Compound; Symmetry; Method; Result
FeIn2AlO6; R3; r2SCAN+SOC; "Fe orbital moment for magnetization along [−0.04 1 −0.01] 0.016 Bohr magnetons; Fe orbital moment for magnetization along [1 0.53 0.12] 0.015 Bohr magnetons"
TiCrMn; Imma; r2SCAN+SOC; "orbital magnetic moment of manganese with spins along the a axis 0.006 Bohr magnetons; Mn orbital moment for magnetization along the c axis 0.004 Bohr magnetons"
Ni₁₄TaMg; P4/mmm, #123; r2SCAN+SOC; "Ta orbital moment for magnetization along the c axis 0.002 Bohr magnetons; orbital magnetic moment of tantalum with spins along the a axis -0.002 Bohr magnetons"
La3Co2Sn7; Cmmm; r2SCAN+SOC; Co orbital moment for magnetization along the b axis 0.071 Bohr magnetons
Fe₄Ta₃Ti; P4/mmm, #123; r2SCAN+SOC; m_orb(Ti) for M ∥ [110] -0.025 Bohr magnetons
Fe₉CeSi₄; I4/mcm, #140; r2SCAN+SOC; "Si orbital moment for magnetization along the c axis -0.003 Bohr magnetons; orbital magnetic moment of silicon with spins along the a axis -0.003 Bohr magnetons"
PtNiFeTi; Pmmm, #47; r2SCAN+SOC; Ni orbital moment for magnetization along the b axis 0.009 Bohr magnetons
Al₃MnZr₂; P6₃/mmc, #194; r2SCAN+SOC; "m_orb(Zr) for M ∥ [120] -0.008 Bohr magnetons; m_orb(Mn) for M ∥ [120] 0.012 Bohr magnetons; orbital magnetic moment of zirconium with spins along the a axis -0.010 Bohr magnetons; orbital magnetic moment of manganese with spins along the a axis 0.010 Bohr magnetons"